Crystal	Symmetry	Case	Method	Remark	Classical electron capture barrier at charge +1 from the configuration coordinate diagram [eV]
monoclinic HfO₂	P2₁/c	arsenic substituting for hafnium, M_tot = 0 μ_B at q = +1, M_tot = 1 μ_B at q = 0	r2SCAN	one charge is never the lowest (negative U); from an extrapolated curve; such barriers missed their lab check, and real ones can be far lower	0.09